Computed values

Task: estimate the PBEsol on HSE06 geometries result for Fe on Si's site in zinc-blende SiGe (F-43m) (an ordered alloy, charge 0, spin 2, about C3v symmetry, nucleus: Si with 4 Ge at 2.39 to 2.40 Å, 7.86 Å from the atom with the most spin, mean of 6 alike) (remark: not a gapped ground state in this method).
Answer: atomic spin population (Voronoi partitioning) 0.010 electrons

Q: What does RPBE//rev-vdW-DF2 give for AlCl3 adsorbed on Al-terminated RuAl(100) precovered with 13.0 F per nm² (1.07 nm² cell) (remark: the same calculation in rev-vdW-DF2 missed its lab check on clean surfaces; the surface itself rearranges; the layer rearranges into a higher form than its reference, and a lower one may exist)?
A: The E_ads (negative if bound) is -0.23 eV.

Q: What does PBEsol ΔSCF on r²SCAN+rVV10 geometries give for a surface Zn atom (bonded to 4 O; 2.5 Å below the adsorbate-free surface's top heavy atom) beside the adsorbed product of the step O-In(acac)2* + H2O → O-In(OH)(acac)* + Hacac (earlier: In(acac)3 binds at O-H and loses acac as Hacac) on a-InGaZnO₄ with OH coverage of 6.9 nm⁻² (coverage 0.86 × 10¹⁴ cm⁻²) (remark: its lab check passed, but had no case like this; one small patch, and a learned potential made the glass; the surface is metastable, as it has a lower form; its calibration, in a metal, may not carry over; the product may have lower forms)?
A: The BE(Zn 2p3/2) relative to E_vac of the surface prior to adsorption (single-line experimental calibration) is 1025.79 eV.

Q: What does BEEF-vdW on rescaled rev-vdW-DF2 geometries give for B occupying interstitial sites beneath the TiN(100) surface (1.4 B/nm², most stable site at a depth of 2.15–4.3 Å) (remark: the same calculation in rev-vdW-DF2 missed its lab check on pure metals)?
A: The absorption energy of B relative to BH₃(g) − 3/2 H₂(g) (negative = exothermic) is 4.10 eV and the energy difference ΔE with respect to B at the surface adsorption site is 3.24 eV.

Q: What does r²SCAN on HSE06 geometries give for Ta on Ga's site in wurtzite GaN (P63mc) (charge +1, spin 1/2, about Cs symmetry, nucleus: Ga with 4 N at 1.94 to 1.98 Å, 3.31 Å from the atom with the most spin) (remark: the isotropic part lacks core polarization; in a test radical the isotropic part was over 25% off the all-electron value)?
A: The isotropic hf interaction constant a of ⁶⁹Ga is 146 MHz and the Ga-69 dipolar hyperfine constant A_dip (A∥ = A_iso + 2A_dip) is 5.61 MHz.

Task: estimate the HSE06 result for an O vacancy near the interface of nitrided SiO2 on 4H-SiC(11-20) (0.6 Å from interface 1 in a-SiO₂, coordinated by 2 Si) (remark: one site in one model; one charge is only metastable; the defect moves or rebonds away from this site; this method missed its lab check; includes rebonding).
Answer: configuration coordinate displacement ΔQ for the 0/-2 transition 10.0 amu^½ Å

Q: What does transition-state theory with Eckart tunneling on ωB97M-V//ωB97X-D3(BJ) give for the gas-phase ligand exchange Ir(acac)3 + BH3 → IrH(acac)2 + BH2OC(CH3)(CHC(CH3)(O)) (acac: acetylacetonate) (remark: not checked against measurements)?
A: The log10 of the ratio of reaction rate to collision rate at 100 °C in the high-pressure limit is -7.4, the log10 of the ratio of reaction rate to collision rate at 200 °C in the high-pressure limit is -6.7, the log10 of the ratio of reaction rate to collision rate at 300 °C in the high-pressure limit is -6.3 and the log10 of the ratio of reaction rate to collision rate at 400 °C in the high-pressure limit is -6.0.

Q: What does DD-r²SCAN give for the point defect Taᵢ in beta-silicon nitride (μ_tot(q = -1) = 0 μB, μ_tot(q = -2) = 1 μB, q = -1 in a metastable atomic configuration) (remark: one charge is never the lowest (negative U); a lower electronic state was found; the same atoms are lower as another defect; such values missed their lab check)?
A: The photon energy of vertical emission on electron capture at charge -1, if radiative is 1.84 eV, the E_opt (vertical), electron photoionization to the conduction band from charge -2 is 3.02 eV, the photon energy of vertical emission on hole capture at charge -2, if radiative is 3.93 eV and the vertical photoionization energy for hole emission from charge state -1 is 5.12 eV.

Q: What does ωB97X-D3(BJ) give for the protolytic elimination of HF from WOF₂I₂ + HI to form WOFI₃ in the gas phase?
A: The entropy of activation at 298 K and 1 bar (singlet pathway, from separated reactants) is -146.6 J/(mol K) and the zero-point energy correction to the activation enthalpy from separated reactants (singlet pathway) is -0.3 kJ mol⁻¹.

Task: estimate the r²SCAN+rVV10//rev-vdW-DF2 result for CH₃ adsorbed on (100)-oriented CoSi with Co/Si termination after predeposition of 13.7 Si atoms/nm² (1.17 nm² of surface per periodic cell) (remark: the same calculation in rev-vdW-DF2 missed its lab check on clean surfaces; the slab's lower magnetic state isn't used).
Answer: E_ads (negative if bound) -2.77 eV and ΔE_ads relative to the clean surface (positive = weaker adsorption) -0.50 eV

Task: estimate the rev-vdW-DF2 result for the band of the Mo-O stretch of O bonded to Mo and two Ti (one mode per cell) at the reacting site after the step MoO2Cl2 → MoO2Cl* + Cl* on bare anatase TiO2(101) (1.2 nm² cell) (remark: not checked against measurements; the product may have lower forms).
Answer: IR intensity per cell from the dynamic dipole normal to the surface 56 km/mol

Q: What does r²SCAN ΔSCF on r²SCAN+rVV10 geometries give for a C atom (bonded to 3 H and C; one of 8 alike) of intact adsorbed Ti(OiPr)4 on bare Ir(111) (coverage 0.63 per nm²) (remark: its lab check passed, but had no case like this)?
A: The C 1s binding energy (referenced to the Fermi level, calibrated to one measured line) is 284.71 eV.

Task: estimate the DD-PBE0 on HSE06 geometries result for Mg on Hf's site next to S on O's site in monoclinic HfO2 (P21/c) (charge -1, spin 1/2, on the O site with 3 Hf at a mean 2.08 Å, about C1 symmetry, nucleus: Hf with 7 O at 2.05 to 2.27 Å and 1 S at 2.88 Å, 2.88 Å from the atom with the most spin) (remark: this charge is never the stable one).
Answer: atomic spin population (Voronoi partitioning) -0.008 electrons

Task: estimate the r²SCAN result for the (Hf_Al–C_O) defect complex in alpha-alumina (q = -1).
Answer: partial charge q from Bader analysis of one O atom 3.1 Å away from the defect center, the higher in signed value of 2 types there -1.61 e, q_Bader(O) averaged over 2 atoms 3.2 Å from the defect center -1.68 e, O Bader charge (one atom, 3.6 Å from the defect center) -1.68 e and O Bader charge (one atom, 3.7 Å from the defect center) -1.68 e

Q: What does RPBE ΔSCF on r²SCAN+rVV10 geometries give for a C atom (bonded to H and 2 C, and to Mo of the surface; C-C 1.44 to 1.47 Å, C-surface Mo 2.17 Å; one of 3 alike) of intact adsorbed NiCp2 on bare Mo(110) (coverage 0.89 per nm²) (remark: its lab check passed, but had no case like this; partly dissociated, with a bond stretched by over 18%; at best metastable, as a reacted form is lower)?
A: The C 1s binding energy (referenced to the Fermi level, calibrated to one measured line) is 283.94 eV.

Q: What does RPBE//r²SCAN+rVV10 give for the etch step (*Ge)3Ge• + BCl3(g) → (*Ge)3GeCl + BCl2(g) (the dangling bond taking Cl from BCl3) on Ge(111):H (1 H per top Ge) (computational cell spanning 1.25 nm² in the surface plane) (remark: not checked against measurements)?
A: The energy of the separated products relative to the separated reactants is 1.40 eV, the reaction energy ΔE_r (free reactants to adsorbed products, desorption excluded) is 1.52 eV and the desorption energy of the gas-phase product is -0.12 eV.

Task: estimate the HSE06 on r²SCAN geometries result for a Zn atom (bonded to 4 O; 3.94 Å from the defect) at an O vacancy holding one H (charge +1; as H on metal; the missing O was bonded to 1 Ga and 3 Zn; nearest metals Zn at 1.7 Å, Zn at 2.1 Å, Zn at 2.2 Å, Ga at 3.0 Å and Zn at 3.4 Å) in non-crystalline Ga-Zn oxide of metal composition Ga:Zn = 1:5 (remark: such values missed their lab check; a learned potential made the glass).
Answer: nuclear quadrupole coupling constant C_Q of ⁶⁷Zn 31.3 MHz

Q: What does HSE06 give for the polar orthorhombic Pca21 phase of HfO₂ with selenium on 1.56% of the anion sites (no applied stress, Hf₃₂O₆₃Se model cell, single-domain crystal, axis convention: 1 the longest axis, 3 parallel to P on the fluorite-referenced branch) (remark: not checked against measurements)?
A: The d33 is -2.0 pm/V, the d31 is -4.1 pm/V, the d32 is -1.6 pm/V, the d15 is -3.8 pm/V, the d24 is 6.1 pm/V and the effective piezoelectric coefficient d33,f of a clamped film along c is -3.54 pm/V.

Q: What does PBEsol give for a single titanium adatom at the B-type step edge, with its triangular microfacet, on ruthenium (0001)?
A: The energy at the lower step edge relative to the terrace is -0.575 eV.

Task: estimate the r²SCAN on HSE06 geometries result for the (V_O–V_O) defect complex in zircon (ZrSiO₄) (charge -3, spin 1/2, about C1 symmetry, nucleus: Zr with 6 O at 2.13 to 2.72 Å and 1 Zr at 3.09 Å, 3.09 Å from the atom with the most spin).
Answer: atomic spin population (Voronoi partitioning) 0.212 electrons

Task: estimate the LAK on r²SCAN geometries result for SiGe (F-43m) with Zn replacing 1.56% of the Ge atoms (3.7×10²⁰ cm⁻³) (non-SOC calculation, ordered alloy host at its undoped r2SCAN lattice constants, periodic neutral impurity array) (remark: not checked against measurements).
Answer: ΔE_VBM (doped minus undoped, host cores aligned) 0.189 eV, valence-band-edge spectral weight after doping 78 %, projection of the VBM state onto Zn 6.8 %, dopant-induced CB edge shift (host-core reference) 0.043 eV, spectral weight retained by the conduction band edge 99 % and Zn-projected weight of the conduction-band edge 0.4 %

Q: What does r²SCAN give for lanthanum-doped HfO₂ in the polar Pca2_1 phase, La on 6.25% of cation sites with compensating V_O on 1.56% of O sites (in-plane cell vectors of the polar phase's (001) plane scaled by +3% biaxial strain, own orientation of lowest energy, one special quasi-random Hf₃₀La₂O₆₃ cell) (remark: not checked against measurements)?
A: The shortest edge length of the pseudo-cubic unit cell is 5.020 Å, the intermediate pseudocubic lattice parameter is 5.208 Å and the length of the longest pseudocubic cell edge is 5.439 Å.

Task: estimate the r²SCAN + T-matrix result for Br on As's site in zinc-blende InAs (F-43m) (charge +2) (remark: not checked against measurements; the defect's scattering is probably a little low; a charged defect's resonance can depend on the cell's size; the host's gap nearly or wholly closes in this functional).
Answer: lowest phonon scattering resonance frequency (sharp or broad) from phase-shift analysis 2.5 THz

Q: What does CCSD(T)//ωB97X-D3(BJ) give for the gas-phase dissociation PhCF3 → C7H4F3 (SMILES FC(F)(F)c1[c]cccc1) + H (parent molecule: trifluoromethylbenzene) (remark: not checked against measurements)?
A: The BDE at 0 K is 4.86 eV.